Calculated properties

Calculations on ordered CdSe0.8Te0.2 (space group #119) with DFT-PBEsol yield a ρ of 5.684 g/cm³, an average nearest-neighbour interatomic distance of 2.660 Å, an a-axis lattice constant of 4.372 Å, a c-axis length of 30.74 Å and a mean distance d_avg of the 4 nearest atoms from the Cd site of 2.673 Å. With GFN1-xTB (tight binding), we obtain for TiSi5N8 (space group #82) an atomic volume of 10.4 Å³/atom. With SevenNet-0 (machine-learned potential), we obtain for GdLuO3 (space group #156) an E_f of -3.55 eV/atom. Calculations on Co3Ni2Si10 (space group #71) (uniaxial strain ∥ [100]: -1.2%) with DFT-PBE yield an a-axis lattice constant of 3.748 Å, a b-axis length of 5.419 Å, a c-axis length of 19.03 Å, a ρ of 4.940 g/cm³, an average nearest-neighbour interatomic distance of 2.302 Å and a distance from nickel to the closest atom in its first coordination shell of 2.319 Å. With vdW-DF2, we obtain for Fe2PtPd3Ni2 (space group #38) (at the lattice parameters of Fe2CoPd3Ni2) a net magnetization of 1.13 Bohr magnetons per atom. Calculations on a two-dimensional (2D) nanosheet of InS (indium(II) sulfide) with HSE06@PBE yield a theoretical lowest direct band-gap energy E_dir of 2.809 eV. With DFT-r2SCAN, we obtain for PtAs2 (platinum diarsenide) (space group #205) a Hill shear modulus of 98.59 GPa, a VRH Young's modulus of 243.7 GPa, an elastic stiffness c11 of 333.6 GPa, an elastic stiffness c12 of 64.01 GPa and an elastic stiffness c44 of 79.83 GPa. With Stillinger-Weber (force field), we obtain for ordered Cd0.25Hg0.75Te (space group #215) a Hill shear modulus of 15.72 GPa, a VRH Young's modulus of 41.97 GPa, an elastic stiffness c11 of 58.23 GPa, an elastic stiffness c12 of 34.48 GPa, an elastic stiffness c44 of 18.96 GPa and a Poisson's ratio (Hill) of 0.335. Calculations on hexagonal zinc monoselenide ((10-10)-plane biaxial strain: +2.4%) with PET-OMAD-S (machine-learned potential) yield a min. optical phonon freq. at Γ (imag. as negative) of 53.84 cm-1. With SevenNet-l3i5 (machine-learned potential), we obtain for Pb2GaVO6 (space group #25) a min. optical phonon freq. at Γ (imag. as negative) of -96.16 cm-1. With DFT-PBE, we obtain for Sn2HgSeTe2 (space group #164) ((0001)-plane biaxial strain: -1.5%) (remark: doubtful) a ΔE vs. the undeformed cell of 2.596 meV atom⁻¹. Calculations on ordered MoS0.25Se1.75 (space group #156) ((0001)-plane biaxial strain: -1.5%) with PET-OMat-S+D3(BJ) (machine-learned potential) yield a ΔE vs. the undeformed cell of 6.014 meV atom⁻¹ and a half-trace of the in-plane stress tensor (compression negative) of -3.381 GPa.